{"compound": "V₂ZnN", "space_group": "P6₃/mmc", "method": "DFT (LDA)", "electronic density of states near the Fermi level (within about 0.2 eV) [states/eV per atom]": 0.705}